formula & symmetry & system & theory & remark & result \\
\hline
(10$\bar{1}$0) kagome FeGe surface & - & 5.7 Å film & LDA & - & E$_{vac}$ − E$_F$ 4.26 eV \\
HfMoN2 & P-6m2 & neutral Hf vacancy, 32-atom cell, from the pure elements & r2SCAN & - & formation energy 3.24 eV \\
ordered LiTa$_{0.5}$Nb$_{0.5}$O$_3$ & R3 & Mg replacing Li (MgLi) (site 1 of 2), 1 in 8 & PBE & doubtful & total spin magnetic moment of the cell 0.228 Bohr magnetons; maximum local spin moment 0.045 Bohr magnetons \\
Ge$_2$O$_6$Ti & C2 & - & HSE06 & - & calculated E$_g$^dir 5.955 eV \\
platinum telluride (PtTe) & R$\bar{3}$m & Sb replacing Pt (SbPt), 1 in 14 & PBE+D3(BJ) & - & a-axis length 4.002 Å; lattice constant c 19.54 Å; mean dopant–neighbour distance over the 6 closest atoms 2.841 Å; volumetric strain based on volume per atom 1.141 % \\
Cd₃SSeTe & P3m1, trigonal & neutral Te_S, biaxially strained by -1.5% in the (0001) plane (ordered-cell indices), supercell of 24 atoms, chemical potentials of the pure elements & PET-OMat-S+D3(BJ) (machine-learned potential) & - & formation energy 0.72 eV \\
HfN$_8$Si$_5$ & I$\bar{4}$ & neutral missing N atom (VN) (next to 3 Si), 28-atom cell, from the pure elements & MACE-MPA-0 (machine-learned potential) & - & formation energy 4.05 eV \\
(010) ordered In$_{0.2}$Al$_{0.8}$P$_{0.6}$As$_{0.4}$ surface & Cm & 6.0 Å film & PBE+D4 & - & valence band maximum below the vacuum level 5.52 eV \\
GeSiO4 & P21212 & (010) surface, 4.7 Å film & PBE & doubtful & γ$_{surf}$ 0.51 J m-2 \\
(0001) β-Ge$_3$N$_4$ surface & - & 4.7 Å film & PBE+D3(BJ) & - & valence band maximum below the vacuum level 6.10 eV \\
Cu & Fm-3m & Co substituting for Cu, 1 in 27 & PBEsol & - & density of electronic states g(E) within roughly 0.4 eV on either side of the Fermi level 0.389 states/eV per atom; spin polarization around the Fermi energy -15.18 %; total spin magnetic moment of the cell 0.421 Bohr magnetons; maximum local spin moment 0.450 Bohr magnetons \\
titanium tin selenide (TiSn$_2$Se$_6$) & P$\bar{3}$m1 & In replacing Sn (InSn), 12.5% In & LDA & doubtful: the moment doesn't fit the electron count, so bands are partly filled on this k-mesh & total spin magnetic moment of the cell 0.731 Bohr magnetons; maximum local spin moment 0.122 Bohr magnetons \\
magnesium nickel oxide (MgNiO$_2$) & R$\bar{3}$m & (11$\bar{2}$0) face, 6.0 Å film & PBE & - & maximum local spin moment 1.425 Bohr magnetons \\
hafnium tantalum selenide (HfTaSe$_4$) & C2/m & - & LDA & - & density of electronic states g(E) within roughly 0.2 eV on either side of the Fermi level 0.360 states/eV per atom \\
CoGeRuSi & P2$_1$ & - & SevenNet-l3i5 (machine-learned potential) & - & incompressibility 150 GPa \\
Hf2CO & R-3m & neutral C interstitial, 28-atom cell, from the pure elements & PBEsol & - & formation energy 0.74 eV \\